Simulation summary

At the r2SCAN+rVV10 level, the (1-10) surface plane of TlCu3In6SiTe13 (P1, triclinic) shows a surface energy per unit area of 0.41 J/m².
At the r2SCAN+rVV10 level, the (01-15) surface plane of rhombohedral elemental antimony shows a surface energy per unit area of 0.43 J/m².
According to r²SCAN, ErCoSi (Pnma) (remark: 4f levels left out) has a calculated energy band gap of 0.00 eV.
According to r²SCAN, the (10-11) surface of RuB (P-6m2) has a surface energy per unit area of 3.00 J/m².
According to r2SCAN+U, ZnPt3O7 (P2/m, monoclinic) has a formation energy of -0.88 eV atom⁻¹.
According to r2SCAN+rVV10, the (001) surface plane of Cs2TlAs3P4 (Pnma, orthorhombic) has a surface energy per unit area of 0.24 J/m².
According to r²SCAN, Zr2H3S2 (R-3m, rhombohedral) has a calculated energy band gap of 0.00 eV.
According to r²SCAN, Cu7Cd6 (I-43m, cubic) has a bulk modulus B of 92 GPa.